Relaxed structures from a DFT study of these cases:
- MoO2Cl2 adsorbed on a full inhibitor layer of 3-hexyne (bound by hexyne + H* → C6H11*; 2.7 per nm²) on amorphous WO3 with 4.1 OH per nm² (a model of tungsten's native oxide)
- the reaction O-H* + MoO2Cl2 → O-MoO2Cl* + HCl at a full inhibitor layer of 3-hexyne (bound by hexyne + H* → C6H11*; 2.7 per nm²) on amorphous WO3 with 4.1 OH per nm² (a model of tungsten's native oxide)
- the reaction O-[C6H11]* + MoO2Cl2 → O-MoOCl2(O[C6H11])* at a full inhibitor layer of 3-hexyne (bound by hexyne + H* → C6H11*; 2.7 per nm²) on amorphous WO3 with 4.1 OH per nm² (a model of tungsten's native oxide)
- MoO2Cl2 adsorbed on a full inhibitor layer of 3-hexyne (bound by hexyne + H* → C6H11*; 2.7 per nm²), less one molecule per cell, on amorphous WO3 with 4.1 OH per nm² (a model of tungsten's native oxide)
- the reaction O-H* + MoO2Cl2 → O-MoO2Cl* + HCl at a full inhibitor layer of 3-hexyne (bound by hexyne + H* → C6H11*; 2.7 per nm²), less one molecule per cell, on amorphous WO3 with 4.1 OH per nm² (a model of tungsten's native oxide)
- the reaction O-[C6H11]* + MoO2Cl2 → O-MoOCl2(O[C6H11])* at a full inhibitor layer of 3-hexyne (bound by hexyne + H* → C6H11*; 2.7 per nm²), less one molecule per cell, on amorphous WO3 with 4.1 OH per nm² (a model of tungsten's native oxide)

They can include metastable forms and reference structures, such as a clean host or a free molecule. Learned potentials proposed many of the starting structures, and made any amorphous part.

A slab (C24ClH45MoO77W24), relaxed in r2SCAN+rVV10 with the first 41 atoms held:
172
Lattice="13 0 0 -6.5 11.2583 0 0 0 30" pbc="T T F"
O 9.265 6.312 6
O 4.03 7.802 6.834
O 5.083 1.396 6.901
O 6.802 7.093 6.995
W 8.525 6.497 7.505
O 9.619 2.319 7.848
W 5.19 7.299 7.954
O -4.59 11.031 8.09
O 8.461 4.839 8.161
O -3.351 7.589 8.39
W 5.209 1.922 8.495
O -0.436 8.037 8.541
O 4.078 3.421 8.591
O 6.772 2.964 8.651
O 0 2.267 8.779
O 4.562 5.848 8.786
O 1.914 5.646 9.039
W 8.707 3.062 9.056
O 5.324 8.605 9.173
O 6.236 0.538 9.312
O -2.498 9.727 9.434
O 3.776 1.086 9.534
O 7.17 6.813 9.628
W -1.751 8.041 9.59
W 3.143 4.679 9.686
W -3.952 10.958 9.659
O -5.116 9.355 10.006
O -2.032 6.262 10.066
O 8.383 1.628 10.191
O 9.856 3.882 10.182
O 2.038 3.284 10.321
W 0.402 2.379 10.408
O 1.269 0.734 10.642
W 6.707 8.163 10.662
O -0.513 4.042 10.75
W 7.045 0.512 11.014
O 11.819 1.503 11.228
O 2.555 7.682 11.188
O 1.342 10.29 11.179
O 3.686 5.254 11.291
O -0.996 8.367 11.286
O 5.67 9.861 11.33
W -1.949 4.934 11.444
O 5.288 7.306 11.636
O 5.364 0.174 11.723
O -3.495 10.374 11.77
O 9.23 5.755 11.992
O 7.768 7.917 12.176
W 5.127 11.257 12.226
W 3.577 7.055 12.387
O 7.268 1.617 12.523
O -1.024 6.093 12.451
O 3.172 1.644 12.645
O 3.474 11.053 12.685
O 10.584 3.761 12.793
W 3.891 0.132 12.938
O 0.58 2.896 12.87
W -0.793 8.112 13.198
O 1.005 8.748 13.233
W 8.711 6.789 13.353
O -2.721 7.684 13.429
O 2.284 6.123 13.464
O 3.646 8.542 13.52
O -1.354 9.678 13.698
O 6.124 11.21 13.746
O 7.158 5.955 13.948
O 4.53 5.925 14.067
O 5.303 0.954 14.175
O 6.178 3.519 14.233
W 2.241 9.655 14.314
W 6.842 1.858 14.367
O 8.659 2.729 14.439
W 0.741 3.315 14.548
O -3.589 10.801 14.539
O 1.427 11.245 14.478
O 2.671 3.475 14.56
O 9.581 5.427 14.577
W 10.13 3.701 14.717
O 10.916 1.709 14.796
O -0.447 7.224 14.784
O 8.18 8.223 14.82
O -0.966 3.962 14.878
W 3.03 5.255 15.049
H 0.068 6.392 14.965
O 1.085 5.054 15.32
W 6.126 5.222 15.373
O 3.963 10.4 15.425
W 11.756 0.333 15.506
O 0.566 1.779 15.534
W -4.514 9.741 15.69
O 1.838 8.867 15.758
O 4.506 4.457 16.005
H -0.892 10.394 16.096
O 6.833 10.43 16.141
O 6.814 1.77 16.217
O 5.872 6.836 16.292
O 7.289 4.595 16.454
O 2.851 6.363 16.541
O 10.002 3.721 16.564
H -1.793 5.828 16.636
O 2.406 0.676 17.043
O -3.652 9.235 17.072
C -0.641 10.172 17.135
H 1.388 10.943 17.093
O 11.921 0.935 17.225
H 4.177 8.418 17.167
H -0.333 9.127 17.181
C 6.538 1.274 17.446
C 5.957 7.411 17.527
Mo 0.887 1.226 17.606
C -2.186 5.598 17.623
C 0.456 11.112 17.637
C 10.14 4.437 17.712
H -1.548 10.298 17.726
H 2.97 4.167 17.843
H 7.927 6.628 17.759
H 1.431 7.956 17.769
C 2.532 6.223 17.884
C 4.961 8.229 17.894
H 5.57 3.035 17.968
O 1.081 2.82 18.093
H 9.676 1.723 18.23
C 5.849 2.04 18.303
H -2.383 7.579 18.272
H 4.267 5.162 18.414
C 7.119 7.01 18.389
C 1.769 7.173 18.44
C 3.184 5.018 18.494
H -0.82 6.877 18.506
H 8.35 3.788 18.575
C -1.889 6.662 18.622
H 3.016 9.915 18.723
H 0.662 10.935 18.692
C 9.411 3.787 18.845
H 4.484 10.882 18.798
H 7.502 7.906 18.887
H 6.444 5.027 18.951
C 9.841 2.347 19.109
C 4.773 8.784 19.266
C 3.948 10.064 19.274
H 10.898 2.282 19.373
C 6.73 5.962 19.434
Cl 0.723 0.092 19.573
H -0.189 8.783 19.585
H 4.288 1.629 19.667
C 5.386 1.605 19.652
H 9.523 4.385 19.743
H 5.662 0.565 19.839
H 5.735 8.943 19.762
H 9.258 1.925 19.929
C 2.816 4.621 19.916
C 1.361 7.284 19.888
H 4.25 8.028 19.87
H 1.739 4.516 20.041
H 5.891 6.305 20.042
H 3.262 3.648 20.13
H 7.563 5.744 20.104
C -2.201 6.445 20.094
H 1.365 9.442 20.095
H 0.69 6.464 20.159
C 0.679 8.606 20.223
H -3.274 6.392 20.28
H 3.7 10.372 20.292
H -1.741 5.533 20.48
H 2.231 7.173 20.54
H 5.631 3.536 20.627
H 3.19 5.321 20.662
H -1.816 7.284 20.675
C 5.92 2.494 20.778
H 7.01 2.457 20.815
H 0.342 8.609 21.261
H 5.531 2.175 21.747

A slab (C24H46O75W24), relaxed in r2SCAN+rVV10 with the first 41 atoms held:
169
Lattice="13 0 0 -6.5 11.2583 0 0 0 30" pbc="T T F"
O 9.265 6.312 6
O 4.03 7.802 6.834
O 5.083 1.396 6.901
O 6.802 7.093 6.995
W 8.525 6.497 7.505
O 9.619 2.319 7.848
W 5.19 7.299 7.954
O -4.59 11.031 8.09
O 8.461 4.839 8.161
O -3.351 7.589 8.39
W 5.209 1.922 8.495
O -0.436 8.037 8.541
O 4.078 3.421 8.591
O 6.772 2.964 8.651
O 0 2.267 8.779
O 4.562 5.848 8.786
O 1.914 5.646 9.039
W 8.707 3.062 9.056
O 5.324 8.605 9.173
O 6.236 0.538 9.312
O -2.498 9.727 9.434
O 3.776 1.086 9.534
O 7.17 6.813 9.628
W -1.751 8.041 9.59
W 3.143 4.679 9.686
W -3.952 10.958 9.659
O -5.116 9.355 10.006
O -2.032 6.262 10.066
O 8.383 1.628 10.191
O 9.856 3.882 10.182
O 2.038 3.284 10.321
W 0.402 2.379 10.408
O 1.269 0.734 10.642
W 6.707 8.163 10.662
O -0.513 4.042 10.75
W 7.045 0.512 11.014
O 11.819 1.503 11.228
O 2.555 7.682 11.188
O 1.342 10.29 11.179
O 3.686 5.254 11.291
O -0.996 8.367 11.286
O 5.668 9.779 11.335
W -1.945 4.928 11.46
O 5.369 0.2 11.731
O 5.3 7.244 11.661
O -3.501 10.408 11.775
O 9.199 5.714 12.01
O 7.701 7.867 12.203
W 5.115 11.226 12.195
W 3.646 7.063 12.348
O -1.027 6.117 12.44
O 7.264 1.667 12.509
O 3.23 1.694 12.654
O 3.466 11.007 12.679
O 0.634 2.833 12.769
W 3.889 0.156 12.94
O 10.62 3.807 12.866
W -0.737 8.17 13.169
O -2.788 7.749 13.321
W 8.738 6.768 13.375
O 0.988 8.554 13.416
O 3.58 8.448 13.573
O 12.565 0.004 13.668
O 3.438 5.796 13.736
O -1.347 9.726 13.656
O 7.082 5.954 14.035
O 5.339 0.959 14.188
O 7.967 0.001 14.352
W 6.9 1.802 14.364
W 0.754 3.267 14.446
O 6.17 3.481 14.367
O 8.656 2.847 14.49
W 2.45 9.771 14.514
O -3.653 10.873 14.535
O 1.093 5.327 14.633
O 9.626 5.51 14.603
W 10.199 3.718 14.815
H 0.343 5.957 14.813
O -0.773 7.16 14.831
O 10.861 1.829 14.912
O 2.48 3.382 14.854
H -1.587 6.642 14.941
O 8.227 8.142 14.907
O -0.914 4.041 14.97
O 4.005 10.469 15.339
O 0.382 1.749 15.406
W 6.304 5.108 15.492
W 2.913 5.405 15.561
W -4.587 9.76 15.627
W 11.84 0.528 15.703
O 1.758 9.11 15.904
O 4.546 4.603 15.997
O 3.208 7.014 16.026
O 6.794 10.451 16.054
O 6.98 1.555 16.216
H 4.198 2.086 16.283
H -1.442 11.004 16.388
O 6.042 6.684 16.469
O 7.405 4.388 16.554
O 10.063 3.905 16.662
H 5.242 8.873 16.898
H -2.303 6.348 17.041
O 2.029 4.9 17.133
O -3.705 9.573 17.076
C 4.124 1.513 17.206
H -0.398 7.94 17.164
C 5.161 0.39 17.269
C 6.569 0.883 17.325
H 3.115 1.098 17.26
O 11.554 0.848 17.352
H 0.964 2.722 17.455
C 9.825 4.61 17.799
C 5.843 7.135 17.754
C -2.839 5.91 17.876
C 5.451 8.411 17.855
H 4.245 2.207 18.043
C 1.033 4.761 18.038
H 1.915 7.292 17.961
H -0.54 3.329 18.116
C -0.021 8.217 18.149
H 0.411 9.213 18.058
H -1.524 11.011 18.133
H 8.433 1.146 18.196
C 0.546 3.353 18.239
H 3.416 10.131 18.247
C 7.429 0.762 18.348
H 8.343 3.249 18.424
H 5.326 5.265 18.517
H 7.025 5.588 18.573
C 1.049 7.227 18.62
C 0.565 5.822 18.711
H -3.1 7.855 18.653
C 6.054 6.05 18.765
H -0.862 8.263 18.842
H 10.575 2.165 18.926
C 9.157 3.817 18.876
H 5.888 10.193 18.855
C -3.269 6.831 18.986
C 5.27 9.304 19.033
H 8.647 6.744 19.107
C 3.819 9.764 19.193
H -0.257 5.609 19.387
H 3.184 8.94 19.524
C 0.922 2.769 19.599
C 10.113 2.876 19.611
H 8.706 4.514 19.585
H 1.388 7.533 19.619
H -0.171 10.707 19.64
C 7.085 0.233 19.704
H 0.536 1.752 19.695
H 2.007 2.738 19.723
H 3.755 10.572 19.925
H 5.627 8.856 19.956
H 10.911 3.433 20.108
H 1.472 11.03 20.145
H 5.647 1.769 20.237
C 5.926 6.391 20.24
H 9.575 2.307 20.373
H 0.51 3.369 20.412
C -2.626 6.635 20.364
H -1.569 6.898 20.358
H 4.949 6.813 20.477
C 6.571 1.342 20.632
H 6.692 7.098 20.565
H 7.297 2.153 20.72
H -2.711 5.606 20.715
H 6.046 5.48 20.829
H -3.12 7.28 21.094
H 6.37 0.954 21.633

A slab (C24Cl2H46MoO77W24), relaxed in r2SCAN+rVV10 with the first 41 atoms held:
174
Lattice="13 0 0 -6.5 11.2583 0 0 0 30" pbc="T T F"
O 9.265 6.312 6
O 4.03 7.802 6.834
O 5.083 1.396 6.901
O 6.802 7.093 6.995
W 8.525 6.497 7.505
O 9.619 2.319 7.848
W 5.19 7.299 7.954
O -4.59 11.031 8.09
O 8.461 4.839 8.161
O -3.351 7.589 8.39
W 5.209 1.922 8.495
O -0.436 8.037 8.541
O 4.078 3.421 8.591
O 6.772 2.964 8.651
O 0 2.267 8.779
O 4.562 5.848 8.786
O 1.914 5.646 9.039
W 8.707 3.062 9.056
O 5.324 8.605 9.173
O 6.236 0.538 9.312
O -2.498 9.727 9.434
O 3.776 1.086 9.534
O 7.17 6.813 9.628
W -1.751 8.041 9.59
W 3.143 4.679 9.686
W -3.952 10.958 9.659
O -5.116 9.355 10.006
O -2.032 6.262 10.066
O 8.383 1.628 10.191
O 9.856 3.882 10.182
O 2.038 3.284 10.321
W 0.402 2.379 10.408
O 1.269 0.734 10.642
W 6.707 8.163 10.662
O -0.513 4.042 10.75
W 7.045 0.512 11.014
O 11.819 1.503 11.228
O 2.555 7.682 11.188
O 1.342 10.29 11.179
O 3.686 5.254 11.291
O -0.996 8.367 11.286
O 5.667 9.788 11.323
W -1.945 4.925 11.46
O 5.354 0.208 11.711
O 5.307 7.253 11.69
O -3.503 10.392 11.754
O 9.22 5.751 11.957
O 7.739 7.89 12.176
W 5.123 11.225 12.201
O -1.021 6.107 12.446
W 3.63 7.06 12.36
O 7.257 1.644 12.528
O 3.182 1.695 12.608
O 3.475 10.999 12.676
O 10.569 3.799 12.844
W 3.868 0.172 12.908
O 0.648 2.883 12.855
W -0.741 8.173 13.164
W 8.754 6.776 13.336
O -2.756 7.749 13.369
O 0.995 8.546 13.417
O 3.58 8.445 13.59
O -1.332 9.737 13.643
O 3.247 5.828 13.727
O 6.091 11.227 13.671
O 7.098 5.935 13.898
O 5.284 1.005 14.142
O 1.438 11.232 14.327
W 6.883 1.755 14.402
O 6.311 3.472 14.424
W 0.731 3.262 14.546
W 2.397 9.737 14.514
O -3.7 10.865 14.477
O 8.682 2.741 14.576
O 9.591 5.489 14.565
O 10.913 1.811 14.802
W 10.176 3.702 14.806
O -0.723 7.154 14.835
O 8.133 8.154 14.811
O -0.948 4.057 14.93
O 2.466 3.417 14.97
H 0.357 6.028 15.02
H -1.541 6.646 14.957
O 1.049 5.296 15.075
O 3.957 10.456 15.329
O 0.387 1.739 15.467
W 6.443 5.189 15.458
W 2.949 5.389 15.626
W -4.662 9.758 15.552
W 11.793 0.497 15.674
O 4.665 4.71 15.734
O 1.686 9.135 15.924
H -1.759 11.161 15.968
O 3.073 7.026 16.065
O 6.74 10.444 16.076
O 6.833 1.396 16.256
O 6.148 6.798 16.337
H 4.043 2.334 16.453
O 7.6 4.542 16.512
O 10.117 3.866 16.649
H 2.762 1.166 16.737
H 4.497 8.474 16.862
C 4.764 0.345 16.963
O -3.764 9.48 16.971
C 3.755 1.483 17.067
H -1.563 7.848 17.12
H -0.824 5.361 17.167
C 6.167 0.741 17.265
O 11.452 0.87 17.299
H 0.93 7.353 17.341
O 2.781 4.784 17.438
C 6.211 7.546 17.484
H 8.25 7.125 17.611
H -2.013 10.805 17.646
H 9.04 2.009 17.674
H 0.965 2.81 17.69
C 5.22 8.429 17.667
H -0.758 3.03 17.937
H -0.602 9.062 17.939
C 9.781 3.943 17.961
C -0.137 5.642 17.957
C -0.97 8.039 18.016
H 3.186 10.277 17.993
H 3.675 1.82 18.103
H -2.627 5.941 18.091
C 0.211 7.077 18.125
C 7.416 7.239 18.313
C 6.769 0.513 18.442
C 0.215 3.165 18.408
H 7.818 0.743 18.54
C 9.115 2.717 18.5
Cl 5.385 4.128 18.614
C 0.445 4.624 18.628
C 9.971 5.092 18.63
H 8.086 2.991 18.757
H 7.289 6.247 18.761
C 4.927 9.298 18.845
H 5.533 10.21 18.803
H -1.633 7.976 18.882
H 2.818 8.802 18.883
C 3.454 9.688 18.873
H -5.362 9.294 18.991
H 0.738 7.22 19.072
Mo 3.302 4.922 19.272
H 0.118 1.273 19.428
H 10.735 1.587 19.392
C 7.783 8.282 19.367
H -1.404 10.875 19.446
O 1.431 4.941 19.478
O 3.692 6.501 19.618
H -4.162 8.197 19.625
C 6.067 0.057 19.683
C 9.803 2.057 19.694
C 0.333 2.314 19.67
H 5.192 8.791 19.773
H 3.233 10.281 19.759
H 0.653 9.455 19.982
H 9.157 1.284 20.112
H 1.337 2.364 20.092
C 9.617 5.308 20.063
H 9.05 6.236 20.148
H 5.839 0.951 20.282
H 7.201 8.166 20.281
H -0.367 2.637 20.441
H 8.957 4.518 20.424
H 10.015 2.765 20.493
C 0.375 10.348 20.543
H -1.505 6.246 20.64
H 1.297 10.811 20.9
H -1.555 4.519 20.955
C -2.152 5.431 20.97
Cl 3.537 3.661 21.194
H -0.199 10.04 21.418
H -2.455 5.63 21.999

A slab (C24Cl2H46MoO77W24), relaxed in r2SCAN+rVV10 with the first 41 atoms held:
174
Lattice="13 0 0 -6.5 11.2583 0 0 0 30" pbc="T T F"
O 9.265 6.312 6
O 4.03 7.802 6.834
O 5.083 1.396 6.901
O 6.802 7.093 6.995
W 8.525 6.497 7.505
O 9.619 2.319 7.848
W 5.19 7.299 7.954
O -4.59 11.031 8.09
O 8.461 4.839 8.161
O -3.351 7.589 8.39
W 5.209 1.922 8.495
O -0.436 8.037 8.541
O 4.078 3.421 8.591
O 6.772 2.964 8.651
O 0 2.267 8.779
O 4.562 5.848 8.786
O 1.914 5.646 9.039
W 8.707 3.062 9.056
O 5.324 8.605 9.173
O 6.236 0.538 9.312
O -2.498 9.727 9.434
O 3.776 1.086 9.534
O 7.17 6.813 9.628
W -1.751 8.041 9.59
W 3.143 4.679 9.686
W -3.952 10.958 9.659
O -5.116 9.355 10.006
O -2.032 6.262 10.066
O 8.383 1.628 10.191
O 9.856 3.882 10.182
O 2.038 3.284 10.321
W 0.402 2.379 10.408
O 1.269 0.734 10.642
W 6.707 8.163 10.662
O -0.513 4.042 10.75
W 7.045 0.512 11.014
O 11.819 1.503 11.228
O 2.555 7.682 11.188
O 1.342 10.29 11.179
O 3.686 5.254 11.291
O -0.996 8.367 11.286
O 5.668 9.789 11.323
W -1.945 4.925 11.46
O 5.354 0.21 11.711
O 5.308 7.252 11.69
O -3.503 10.392 11.754
O 9.221 5.753 11.956
O 7.741 7.893 12.177
W 5.124 11.226 12.202
O -1.02 6.107 12.446
W 3.63 7.06 12.36
O 7.26 1.642 12.528
O 3.182 1.695 12.607
O 3.477 11.002 12.678
O 10.568 3.799 12.844
W 3.869 0.172 12.908
O 0.647 2.882 12.853
W -0.738 8.174 13.164
W 8.755 6.779 13.334
O -2.754 7.749 13.371
O 0.997 8.547 13.416
O 3.583 8.45 13.587
O -1.331 9.738 13.642
O 3.234 5.834 13.722
O 6.094 11.231 13.672
O 7.098 5.936 13.895
O 5.285 1.006 14.142
O 1.439 11.231 14.33
W 6.885 1.753 14.402
O 6.316 3.471 14.421
W 0.733 3.265 14.544
W 2.404 9.739 14.514
O -3.698 10.865 14.478
O 8.685 2.74 14.58
O 9.591 5.489 14.565
O 10.917 1.813 14.804
W 10.177 3.705 14.808
O -0.719 7.155 14.835
O 8.134 8.154 14.813
O -0.948 4.06 14.925
O 2.468 3.42 14.961
H 0.357 6.03 15.025
H -1.538 6.649 14.957
O 1.049 5.297 15.086
O 3.96 10.459 15.331
O 0.39 1.744 15.469
W 6.445 5.187 15.453
W 2.95 5.39 15.63
W -4.66 9.758 15.554
W 11.796 0.5 15.675
O 4.665 4.709 15.721
O 1.692 9.131 15.922
H -1.765 11.173 15.966
O 3.088 7.028 16.063
O 6.743 10.447 16.076
O 6.832 1.395 16.256
O 6.147 6.797 16.333
H 4.043 2.344 16.471
O 7.603 4.542 16.508
H 2.76 1.174 16.739
O 10.121 3.869 16.652
H 4.505 8.476 16.871
C 4.761 0.349 16.964
O -3.762 9.482 16.973
C 3.753 1.487 17.076
H -1.601 7.819 17.137
H -0.835 5.343 17.177
C 6.166 0.738 17.264
O 11.457 0.872 17.3
H 0.904 7.342 17.308
O 2.784 4.784 17.436
C 6.22 7.542 17.481
H 8.26 7.126 17.589
H -2.017 10.806 17.641
H 9.045 1.998 17.659
H 0.988 2.8 17.725
C 5.233 8.428 17.671
H -0.74 3.022 17.935
H -0.623 9.05 17.91
C 9.778 3.933 17.963
C -0.143 5.633 17.96
C -0.985 8.027 18.014
H 3.196 10.267 18.018
H 3.669 1.814 18.115
H -2.634 5.931 18.117
C 0.202 7.071 18.109
C 7.431 7.229 18.299
C 6.771 0.5 18.437
C 0.223 3.162 18.425
H 7.822 0.724 18.533
C 9.111 2.702 18.489
Cl 5.387 4.129 18.607
C 0.447 4.623 18.635
C 9.962 5.077 18.645
H 8.079 2.972 18.739
H 7.309 6.231 18.734
H 5.551 10.213 18.801
H -1.625 7.976 18.898
H 2.844 8.791 18.914
C 4.95 9.297 18.851
C 3.476 9.68 18.895
H 0.747 7.224 19.044
H -5.344 9.275 19.003
Mo 3.307 4.919 19.274
H 10.722 1.563 19.386
C 7.802 8.259 19.364
H -1.406 10.872 19.442
H 0.115 1.278 19.46
O 1.436 4.949 19.478
O 3.704 6.493 19.631
H -4.14 8.17 19.614
C 6.071 0.042 19.678
C 9.792 2.037 19.685
C 0.313 2.324 19.697
H 5.229 8.793 19.777
H 3.262 10.272 19.784
H 0.641 9.428 19.956
H 9.141 1.266 20.099
H 1.303 2.388 20.148
C 9.595 5.28 20.076
H 9.013 6.199 20.162
H 5.856 0.933 20.286
H 7.227 8.129 20.28
H -0.414 2.646 20.444
H 8.945 4.479 20.429
H 10.004 2.743 20.486
C 0.374 10.318 20.526
H -1.544 6.243 20.666
H 1.3 10.769 20.885
H -1.571 4.515 20.976
C -2.181 5.418 20.99
Cl 3.541 3.641 21.183
H -0.201 10.006 21.4
H -2.492 5.611 22.018

A slab (C18Cl2H36MoO77W24), relaxed in r2SCAN+rVV10 with the first 41 atoms held:
158
Lattice="13 0 0 -6.5 11.2583 0 0 0 27.5" pbc="T T F"
O 9.265 6.312 6
O 4.03 7.802 6.834
O 5.083 1.396 6.901
O 6.802 7.093 6.995
W 8.525 6.497 7.505
O 9.619 2.319 7.848
W 5.19 7.299 7.954
O -4.59 11.031 8.09
O 8.461 4.839 8.161
O -3.351 7.589 8.39
W 5.209 1.922 8.495
O -0.436 8.037 8.541
O 4.078 3.421 8.591
O 6.772 2.964 8.651
O 0 2.267 8.779
O 4.562 5.848 8.786
O 1.914 5.646 9.039
W 8.707 3.062 9.056
O 5.324 8.605 9.173
O 6.236 0.538 9.312
O -2.498 9.727 9.434
O 3.776 1.086 9.534
O 7.17 6.813 9.628
W -1.751 8.041 9.59
W 3.143 4.679 9.686
W -3.952 10.958 9.659
O -5.116 9.355 10.006
O -2.032 6.262 10.066
O 8.383 1.628 10.191
O 9.856 3.882 10.182
O 2.038 3.284 10.321
W 0.402 2.379 10.407
O 1.269 0.734 10.642
W 6.707 8.163 10.662
O -0.513 4.042 10.75
W 7.045 0.512 11.014
O 11.819 1.503 11.228
O 2.555 7.682 11.188
O 1.342 10.29 11.179
O 3.686 5.254 11.291
O -0.996 8.367 11.286
O 5.682 9.832 11.329
W -1.937 4.946 11.44
O 5.278 7.289 11.627
O 5.365 0.208 11.722
O -3.491 10.386 11.756
O 9.243 5.77 11.971
O 7.752 7.915 12.197
W 5.12 11.24 12.224
O -1.014 6.1 12.449
W 3.578 7.021 12.363
O 7.294 1.593 12.567
O 3.208 1.673 12.632
O 3.468 10.984 12.743
O 0.626 2.792 12.82
O 10.555 3.75 12.773
W 3.881 0.142 12.929
W -0.702 8.167 13.179
W 8.756 6.799 13.346
O -2.712 7.713 13.438
O 1.015 8.676 13.357
O 2.333 6.036 13.453
O 3.625 8.458 13.56
O -1.347 9.714 13.641
O 12.616 0.002 13.671
O 4.617 5.817 14.007
O 7.204 5.918 13.967
O 5.29 0.928 14.205
O 6.169 3.464 14.335
W 6.842 1.79 14.4
W 2.468 9.752 14.433
O 8.653 2.776 14.541
W 0.733 3.26 14.49
O 9.636 5.442 14.537
O -3.694 10.827 14.487
O 1.433 11.209 14.488
O 2.61 3.479 14.619
W 10.173 3.689 14.685
O -0.887 4.096 14.71
O 10.962 1.815 14.775
O -0.562 7.19 14.845
O 8.19 8.145 14.907
W 3.156 5.264 15.042
H -1.37 6.721 15.109
H 0.525 5.813 15.289
O 4.008 10.478 15.339
O 1.142 5.058 15.442
W 6.218 5.186 15.379
O 0.451 1.813 15.513
W -4.617 9.764 15.622
W 11.813 0.514 15.699
O 1.945 8.887 15.826
H -0.656 10.582 16.042
O 4.514 4.495 16.072
O 6.774 10.491 16.091
O 6.937 1.635 16.247
H 2.441 7.449 16.214
O 2.992 6.621 16.264
O 5.931 6.765 16.335
O 7.404 4.567 16.436
O 10.31 3.873 16.542
O 3.332 1.405 16.625
H 4.788 8.87 16.885
H -3.495 6.203 17.05
O -3.715 9.564 17.056
C -0.609 10.423 17.118
O 11.449 0.92 17.311
H -0.629 9.347 17.285
C 7.422 1.185 17.436
H -0.464 3.339 17.435
C -2.041 4.75 17.378
H 1.508 10.415 17.377
C -2.568 5.966 17.566
C 5.957 7.315 17.583
H -1.511 10.848 17.557
C 0.656 10.999 17.731
H 8.224 3.055 17.825
H -1.792 7.907 17.824
C 5.299 8.469 17.754
O 2.368 3.6 17.872
H 0 4.951 17.936
C -0.794 4.205 18.011
Mo 2.921 2.031 18.123
C 8.092 2.051 18.21
H 7.542 6.051 18.236
H 5.38 4.757 18.428
C -1.976 7.022 18.439
H 3.356 10.283 18.495
C 6.642 6.515 18.643
H -1.01 6.699 18.832
H 0.641 10.871 18.817
Cl 1.272 0.809 19.03
C 5.165 9.228 19.026
H 5.759 10.148 18.958
C 5.717 5.437 19.212
H -3.817 7.875 19.19
H 3.062 8.745 19.315
C 3.712 9.623 19.287
H 9.764 1.529 19.385
H 6.967 7.187 19.438
C 8.698 1.746 19.536
Cl 4.713 2.022 19.477
H -1.682 2.961 19.549
C -0.983 3.793 19.471
C -2.898 7.441 19.584
H 4.831 5.888 19.664
H -0.032 3.475 19.901
H 5.561 8.658 19.869
H 8.274 0.836 19.967
H 6.235 4.846 19.968
H 8.927 3.836 20.071
H -1.369 4.621 20.067
H -3.162 6.59 20.216
H -2.416 8.197 20.208
H 3.615 10.157 20.234
C 8.552 2.91 20.514
H 7.504 3.067 20.776
H 9.108 2.726 21.435
